## Rb2KTeH (space group P4/mmm), V_{H}^{0} defect, simulation box of 40 atoms
DD-RSH-CAM results
theoretical gap between filled and empty levels: 2.109 eV
net spin moment of the cell: 1 μB
largest spin moment on one atom: 0.022 μB

## Ti4Ru6Bi2SbAs (space group Cm)
GGA-PBEsol results
theoretical band gap: 0.21 eV

## Mo5B2P (space group Fmmm), C_{B} defect, 1/8 substitution
r2SCAN-L results
remark: doubtful: it includes the strain energy of another functional's geometry
substitution energy: 1.65 eV

## Nb2AlC MAX phase (space group P63/mmc), Be substituting for Al, 1 in 8
GGA-PBEsol results
substitution energy: 1.37 eV

## MgSc4Ir2Cu (space group R-3m), neutral Cu-on-Mg antisite, 32-atom cell
HISS results
density of states within about 0.4 eV of the Fermi level: 0.488 states/eV per atom

## Hf3Ti4N7 (space group R3m)
MACE-MPA-0 (machine-learned potential) results
elastic constant C44: 162.5 GPa
Poisson's ratio (Hill average): 0.264

## NaBa3Ru2O9 (space group P6_3/mmc)
GGA-PBEsol results
remark: not the ground state
largest spin moment on one atom: 1.237 μB

## titanium orthosilicate (space group F-43m), vanadium substitutional on Si, 1/4 substitution
r²SCAN results
remark: doubtful
substitution energy: 1.92 eV

## CaBi2O6 (space group P-31m), (11-20) surface, 11.1 Å slab
HSE results
electron affinity: 5.93 eV

## V3Mn2Fe (space group P4/mmm), Ni_{Mn} defect, 1/8 substitution
PBEsol+DMFT results
largest lasting moment of a d shell in the paramagnet: 0.905 μB
largest instantaneous moment of a d shell: 2.030 μB

## Cd2MnSbO6 (space group C2/m), Bi_{Cd} defect, 1/8 substitution
r²SCAN results
remark: not the ground state
net spin moment of the cell: 17 μB
largest spin moment on one atom: 3.818 μB

## Cs2RbFeF6 (space group Fm-3m)
GGA-PBEsol results
largest spin moment on one atom: 4.041 μB

## GdZnAsO (space group P4/nmm), neutral Zn-on-As antisite, 32-atom cell
GGA-PBEsol results
remark: doubtful
net spin moment of the cell: 55.89 μB
largest spin moment on one atom: 6.834 μB

## Eu3Bi2S4F4 (space group I4/mmm), sheet, 2 layers
HSE06+D3(BJ) results
density of states within about 0.2 eV of the Fermi level: 0.514 states/eV per atom
spin polarisation near the Fermi level: 79.28 %
largest spin moment on one atom: 6.873 μB

## W2MoS5Te (space group P3m1), P substituting for S (site 2 of 5), 1 in 20
HSE06+D3(BJ) results
theoretical gap between filled and empty levels: 0.000 eV

## Pd4NiCuSn2 (space group Pmmm), Pd_{Sn}^{0} defect, 32-atom supercell, referenced to the pure elements
GGA-PBEsol results
formation energy: 1.17 eV